Computed values

We ran PBEsol on t-ZrO2 (space group P42/nmc) co-doped with 3.12% Y and 3.12% Sc on cation sites plus 1.56% compensating V_O per O site (zero external stress, random alloy modelled by one Zr30YScO63 SQS) (remark: not checked against measurements) and found that its shortest pseudocubic lattice parameter is 5.076 Å, its intermediate axis length of the pseudocubic unit cell is 5.076 Å and its long-axis lattice parameter of the pseudocubic cell is 5.162 Å. We ran LDA on antipolar orthorhombic (Pbca) ZrO2 with Gd on 6.25% of the cation sites and compensating vacancies on 1.56% of the O sites (clamped to the polar phase's (111) plane at -2% biaxial strain, in its own lowest orientation, one quasi-random Zr30Gd2O63 cell) (remark: not checked against measurements) and found that its shortest pseudocubic lattice parameter is 4.976 Å, its intermediate axis length of the pseudocubic unit cell is 5.030 Å and its long-axis lattice parameter of the pseudocubic cell is 5.182 Å. We ran LDA on polar orthorhombic (Pca21) ZrO2 with Sc on 6.25% of the cation sites and compensating vacancies on 1.56% of the O sites (clamped to the polar phase's (111) plane at -2% biaxial strain, in its own lowest orientation, one quasi-random Zr30Sc2O63 cell) (remark: not checked against measurements) and found that its shortest pseudocubic lattice parameter is 4.983 Å, its intermediate axis length of the pseudocubic unit cell is 5.013 Å and its long-axis lattice parameter of the pseudocubic cell is 5.156 Å. We ran LDA on ZrO2, o-phase, Pbca, antipolar (film constrained in plane to the (001) net of the polar phase, biaxially strained by -3%, in its own energetically favored orientation) (remark: not checked against measurements) and found that its shortest pseudocubic lattice parameter is 4.866 Å, its intermediate axis length of the pseudocubic unit cell is 5.057 Å and its long-axis lattice parameter of the pseudocubic cell is 5.255 Å. We ran r²SCAN+rVV10 on P42/nmc tetragonal ZrO2, Ba on 3.12% of cation sites, compensating O vacancies on 1.56% of O sites (in-plane lattice fixed to the polar phase's (111) plane at +2% biaxial strain, most stable orientation of this phase, one Zr31BaO63 special quasirandom structure) (remark: not checked against measurements; the tetragonal cell is distorted, and is tetragonal only on average) and found that its shortest pseudocubic lattice parameter is 5.133 Å, its intermediate axis length of the pseudocubic unit cell is 5.156 Å and its long-axis lattice parameter of the pseudocubic cell is 5.238 Å. We ran r²SCAN on polar orthorhombic (Pca21) HfO2 with Ce on 6.25% of the cation sites (clamped to the polar phase's (001) plane at -3% biaxial strain, in its own lowest orientation, one quasi-random Hf30Ce2O64 cell) (remark: not checked against measurements) and found that its shortest pseudocubic lattice parameter is 4.906 Å, its intermediate axis length of the pseudocubic unit cell is 5.110 Å and its long-axis lattice parameter of the pseudocubic cell is 5.326 Å. When aluminum-doped HfO2, monoclinic P21/c polymorph, 6.25% cation-site substitution, 1.56% of O sites vacant as compensation (in-plane lattice fixed to the polar phase's (001) plane at -2% biaxial strain, most stable orientation of this phase, one Hf30Al2O63 special quasirandom structure) is calculated with r²SCAN (remark: not checked against measurements), the shortest pseudocubic lattice parameter is 4.910 Å, the intermediate axis length of the pseudocubic unit cell is 5.139 Å and the long-axis lattice parameter of the pseudocubic cell is 5.346 Å. When the monoclinic (P21/c) phase of HfO2 doped with Si at 6.25% of cation sites in a planar arrangement filling adjacent cation layers in sequence, perpendicular to the polar phase's c axis (σ = 0, Hf30Si2O64 supercell) is calculated with PBEsol (remark: not checked against measurements), the shortest pseudocubic lattice parameter is 5.069 Å, the intermediate axis length of the pseudocubic unit cell is 5.115 Å and the long-axis lattice parameter of the pseudocubic cell is 5.296 Å. When (Al, Ta) co-doped monoclinic Hf0.5Zr0.5O2 (P21/c) with 12.5% Al and 12.5% Ta on the cation sites (zero external stress, random alloy modelled by one Hf12Zr12Al4Ta4O64 SQS) is calculated with LDA (remark: not checked against measurements), the shortest pseudocubic lattice parameter is 5.007 Å, the intermediate axis length of the pseudocubic unit cell is 5.055 Å and the long-axis lattice parameter of the pseudocubic cell is 5.219 Å. We ran r²SCAN on P21/c ZrO2 with 18.8% of the cations replaced by Sn (zero external stress, random alloy modelled by one Zr26Sn6O64 SQS) (remark: not checked against measurements) and found that its shortest pseudocubic lattice parameter is 5.153 Å, its intermediate axis length of the pseudocubic unit cell is 5.159 Å and its long-axis lattice parameter of the pseudocubic cell is 5.397 Å. We ran PBEsol on (Y, Ta) co-doped monoclinic ZrO2 (P21/c) with 12.5% Y and 12.5% Ta on the cation sites (zero external stress, random alloy modelled by one Zr24Y4Ta4O64 SQS) (remark: not checked against measurements) and found that its shortest pseudocubic lattice parameter is 5.137 Å, its intermediate axis length of the pseudocubic unit cell is 5.226 Å and its long-axis lattice parameter of the pseudocubic cell is 5.298 Å. We ran PBEsol on (Ca, W) co-doped monoclinic ZrO2 (P21/c) with 6.25% Ca and 6.25% W on the cation sites (zero external stress, random alloy modelled by one Zr28Ca2W2O64 SQS) (remark: not checked against measurements) and found that its shortest pseudocubic lattice parameter is 5.132 Å, its intermediate axis length of the pseudocubic unit cell is 5.215 Å and its long-axis lattice parameter of the pseudocubic cell is 5.291 Å. We ran LDA on strontium-doped ZrO2, monoclinic P21/c polymorph, 3.12% cation-site substitution, 1.56% of O sites vacant as compensation (in-plane lattice fixed to the polar phase's (001) plane at 0% biaxial strain, most stable orientation of this phase, one Zr31SrO63 special quasirandom structure) (remark: not checked against measurements) and found that its shortest pseudocubic lattice parameter is 5.021 Å, its intermediate axis length of the pseudocubic unit cell is 5.222 Å and its long-axis lattice parameter of the pseudocubic cell is 5.249 Å. When lanthanum- and tantalum-codoped HfO2, space group Pbcn (No. 60), cation-site fractions 3.12% La and 3.12% Ta (zero external stress, random alloy modelled by one Hf30LaTaO64 SQS) is calculated with r²SCAN+rVV10 (remark: not checked against measurements), the shortest pseudocubic lattice parameter is 4.923 Å, the intermediate axis length of the pseudocubic unit cell is 5.214 Å and the long-axis lattice parameter of the pseudocubic cell is 5.715 Å. We ran HSE06 on iron-doped ZrO2, monoclinic P21/c polymorph, 6.25% cation-site substitution, 1.56% of O sites vacant as compensation (zero external stress, random alloy modelled by one Zr30Fe2O63 SQS) (remark: not checked against measurements) and found that its shortest pseudocubic lattice parameter is 5.148 Å, its intermediate axis length of the pseudocubic unit cell is 5.174 Å and its long-axis lattice parameter of the pseudocubic cell is 5.319 Å. When tetragonal (P42/nmc) ZrO2 with Y on 6.25% of the cation sites and compensating vacancies on 1.56% of the O sites (clamped to the polar phase's (001) plane at -2% biaxial strain, in its own lowest orientation, one quasi-random Zr30Y2O63 cell) is calculated with r²SCAN (remark: not checked against measurements), the shortest pseudocubic lattice parameter is 4.986 Å, the intermediate axis length of the pseudocubic unit cell is 5.151 Å and the long-axis lattice parameter of the pseudocubic cell is 5.190 Å. We ran r²SCAN+rVV10 on antipolar orthorhombic (Pbca) Hf0.5Zr0.5O2 with Y on 6.25% of the cation sites, Gd on 6.25% of the cation sites and compensating vacancies on 3.12% of the O sites (stress-free, one quasi-random Hf14Zr14Y2Gd2O62 cell) (remark: not checked against measurements) and found that its shortest pseudocubic lattice parameter is 5.068 Å, its intermediate axis length of the pseudocubic unit cell is 5.130 Å and its long-axis lattice parameter of the pseudocubic cell is 5.260 Å. When antipolar o-Hf0.5Zr0.5O2 (Pbca) with 3.12% Ba cation substitution compensated by 1.56% vacancies on the O sublattice (zero external stress, random alloy modelled by one Zr16Hf15BaO63 SQS) is calculated with PBEsol (remark: not checked against measurements), the shortest pseudocubic lattice parameter is 5.011 Å, the intermediate axis length of the pseudocubic unit cell is 5.092 Å and the long-axis lattice parameter of the pseudocubic cell is 5.256 Å. When antipolar o-ZrO2 (Pbca) with Ce substituted at 6.25% of the cation sites (in-plane lattice fixed to the polar phase's (111) plane at -2% biaxial strain, most stable orientation of this phase, one Zr30Ce2O64 special quasirandom structure) is calculated with r²SCAN+rVV10 (remark: not checked against measurements), the shortest pseudocubic lattice parameter is 5.035 Å, the intermediate axis length of the pseudocubic unit cell is 5.072 Å and the long-axis lattice parameter of the pseudocubic cell is 5.238 Å. When HfO2, o-phase, Pbca, antipolar (film constrained in plane to the (111) net of the polar phase, biaxially strained by -2%, in its own energetically favored orientation) is calculated with LDA (remark: not checked against measurements), the shortest pseudocubic lattice parameter is 4.919 Å, the intermediate axis length of the pseudocubic unit cell is 4.965 Å and the long-axis lattice parameter of the pseudocubic cell is 5.138 Å. We ran PBEsol on the nonpolar Pbcn phase of HfO2 with 3.12% of the cations replaced by La, 3.12% by Gd and 1.56% of the O atoms removed for charge neutrality (zero external stress, random alloy modelled by one Hf30LaGdO63 SQS) (remark: not checked against measurements) and found that its shortest pseudocubic lattice parameter is 4.957 Å, its intermediate axis length of the pseudocubic unit cell is 5.210 Å and its long-axis lattice parameter of the pseudocubic cell is 5.670 Å. We ran HSE06 on monoclinic (P21/c) HfO2 with N on 3.12% of the anion sites and F on 3.12% of the anion sites (stress-free, Hf32O60N2F2 cell) (remark: not checked against measurements) and found that its shortest pseudocubic lattice parameter is 5.140 Å, its intermediate axis length of the pseudocubic unit cell is 5.175 Å and its long-axis lattice parameter of the pseudocubic cell is 5.307 Å. We ran r²SCAN on antipolar orthorhombic (Pbca) Hf0.5Zr0.5O2 with uncompensated vacancies on 1.56% of the O sites (stress-free, one quasi-random Hf16Zr16O63 cell) (remark: not checked against measurements) and found that its shortest pseudocubic lattice parameter is 5.026 Å, its intermediate axis length of the pseudocubic unit cell is 5.072 Å and its long-axis lattice parameter of the pseudocubic cell is 5.249 Å. We ran LDA on tetragonal P42/nmc HfO2 with Ti substituting 12.5% of the cations (in-plane lattice fixed to the polar phase's (111) plane at -2% biaxial strain, most stable orientation of this phase, one Hf28Ti4O64 special quasirandom structure) (remark: not checked against measurements; the tetragonal cell is distorted, and is tetragonal only on average) and found that its shortest pseudocubic lattice parameter is 4.984 Å, its intermediate axis length of the pseudocubic unit cell is 4.995 Å and its long-axis lattice parameter of the pseudocubic cell is 5.117 Å.